At the r²SCAN on HSE06 geometries level, the Cu-Sr pair (Cu_i–Sr_Hf) in monoclinic hafnium(IV) oxide [P21/c, monoclinic] (charge 0, spin 1/2, about C1 symmetry, nucleus: Sr with 7 O at 2.27 to 2.48 Å, part of the defect, 3.04 Å from the atom with the most spin) (remark: the isotropic part lacks core polarization) shows an a_iso(⁸⁷Sr) of 1.10 MHz and an axial part (A∥ − A_iso)/2 of the ⁸⁷Sr hyperfine interaction of 0.03 MHz. At the PBEsol on HSE06 geometries level, Rh on Ti's site in tetragonal SrTiO3 [I4/mcm] (charge 0, spin 1/2, about C1 symmetry, nucleus: Sr with 12 O at 2.64 to 2.88 Å, 3.36 Å from the atom with the most spin) (remark: some of the distortion may be the host's own; the isotropic part lacks core polarization) shows an a_iso(⁸⁷Sr) of -0.73 MHz and an axial part (A∥ − A_iso)/2 of the ⁸⁷Sr hyperfine interaction of -0.24 MHz.